Computed values

ordered Mg$_{0.25}$Hg$_{0.5}$Zn$_{0.25}$Te (R3m), R3m ordering, 30% unlike pairs / hybrid DFT (HSE06) / formation energy: -0.53 eV atom⁻¹
ordered Cd$_{0.5}$Zn$_{0.5}$Pd (Fm-3m) / hybrid DFT (HSE06) / formation energy: -0.60 eV atom⁻¹
Nb2CoIrPt8 (P-4m2) / DFT-PBEsol (remark: doubtful) / formation energy: -0.03 eV atom⁻¹
TaSiGe (P3$_{1}$12) / rev-vdW-DF2 / formation energy: -0.32 eV atom⁻¹